Task: estimate the PBE result for zinc blende aluminium phosphide.
Answer: calculated density 2.307 g/cm^3, average distance from each atom to its closest neighbor 2.384 Å, cell length a 5.506 Å and avg. distance from Al to its 4 NNs 2.384 Å
Experiment gives AlP (F-43m) a density of 2.401 g/cm³ (zincblende) and a = 5.451 Å (300 K).

Q: What does PBE+D3(BJ) give for a two-dimensional (2D) nanosheet of S1 Se1 Ti1 (bilayer, 180° twist, S on top of Se) (remark: doubtful)?
A: The workfunction is 5.43 eV.

Q: What does PBE give for NiIr (space group P4/mmm) (1 + 1 superlattice)?
A: The ΔEf is 0.04 eV atom⁻¹.

Task: estimate the PBE+D3(BJ) result for a two-dimensional (2D) nanosheet of tungsten disulphide (WS2) (bilayer, 180° twist, S above a hollow site).
Answer: CBM depth below vacuum 3.82 eV

Task: estimate the PBEsol result for YNbO4 (space group I-4m2).
Answer: mh* (harmonic average over directions) 2.800 m_0

Q: What does PBE give for ordered Mg0.25Cd0.25Zn0.5O (space group P4/mmm) (1/1 SL) (remark: doubtful: it includes the strain energy of another functional's geometry)?
A: The ΔEf is -1.47 eV atom⁻¹.

Task: estimate the PBE result for Ge1 Pd1 Pt1 Si1 (space group Pm) (2/2 SL).
Answer: calculated density 10.46 g/cm^3, average distance from each atom to its closest neighbor 2.466 Å, cell length a 6.157 Å, lattice constant b 3.629 Å, lattice parameter c 11.43 Å and angle β between the conventional lattice vectors a and c 90.03 degrees

Task: estimate the LDA (VWN) result for a sheet of VTe2 (two layers, turned 180°, Te over Te).
Answer: magnetic moment 0.11 μ_B/atom

Task: estimate the LDA result for Fe1 Ni1 Sn2 Ti2 (space group P-4m2) (2/2 SL).
Answer: magnetic moment 0.25 μ_B/atom

Q: What does PBE give for a sheet of CdSiSeTe2 (two layers, turned 180°, Te over Te) (remark: doubtful)?
A: The average DOS within approximately ±0.2 eV of the Fermi level is 0.374 states/eV per atom.

Q: What does PBE+D3(BJ) give for K1 O1 Se1 Tl1 (space group Pmm2)?
A: The V/N is 27.5 Å^3/atom.

Q: What does PBE give for ε-hafnium(II) hydride (space group I4/mmm) (remark: doubtful: it includes the strain energy of another functional's geometry)?
A: The ΔEf is -0.46 eV atom⁻¹.
Measurements on it find a formation enthalpy of -132 kJ/mol.

Q: What does LDA give for a two-dimensional (2D) nanosheet of Ga1 In2 Se4 (two monolayers stacked with a 180° twist, selenium above selenium) (remark: doubtful)?
A: The workfunction is 4.48 eV.

Task: estimate the PBE+D3(BJ) result for a two-dimensional (2D) nanosheet of Bi1 Sb1 Se1 Te2.
Answer: ΔEf -0.16 eV atom⁻¹

Task: estimate the LDA result for Fe2 P1 S1 Sb2 (space group Pm).
Answer: magnetic moment 0.18 μ_B/atom

Task: estimate the LDA result for a two-dimensional (2D) nanosheet of niobium disulphide (NbS2).
Answer: workfunction 6.28 eV

Q: What does revTPSS give for a two-dimensional (2D) nanosheet of germanium carbide (GeC) (remark: doubtful: it includes the strain energy of another functional's geometry)?
A: The ΔEf is 0.74 eV atom⁻¹.

Task: estimate the SevenNet-0 (machine-learned potential) result for BaSrO4 (space group P4/mmm) (1 + 1 superlattice).
Answer: ΔEf -1.89 eV atom⁻¹

Q: What does HSE06@PBE give for a sheet of WSeTe (two layers, parallel, Te over Se) (remark: doubtful)?
A: The CBM depth below vacuum is 4.11 eV.

Task: estimate the PBE result for Ga2 N1 P1 (space group P3m1).
Answer: calculated density 4.744 g/cm^3, average distance from each atom to its closest neighbor 2.090 Å, cell length a 3.554 Å, lattice parameter c 5.902 Å and average Ga nearest-neighbor distance 2.052 Å

Task: estimate the PBEsol result for ordered In0.5Al0.25Ga0.25P (space group P-4m2) (1/1 SL).
Answer: calculated density 4.127 g/cm^3, average distance from each atom to its closest neighbor 2.417 Å, cell length a 3.997 Å, lattice parameter c 11.34 Å, avg. distance from Ga to its 4 NNs 2.383 Å and avg. distance from Al to its 4 NNs 2.381 Å

Task: estimate the PBE+D3(BJ) result for wurtzite AlAs (space group P63mc).
Answer: mh* (harmonic average over directions) 0.295 m_0

Q: What does r2SCAN give for C1 N2 Nb1 Ta1 Ti1 (space group P1) (2/2 SL)?
A: The calculated density is 8.834 g/cm^3, the average distance from each atom to its closest neighbor is 2.087 Å, the cell length a is 5.103 Å, the lattice constant b is 5.254 Å, the lattice parameter c is 5.800 Å and the avg. distance from Ta to its 3 NNs is 2.100 Å.

Q: What does rev-vdW-DF2 give for ordered Sn0.25Ge0.75Te0.25Se0.5S0.25 (space group Pm) (1/1 SL)?
A: The V/N is 25.2 Å^3/atom.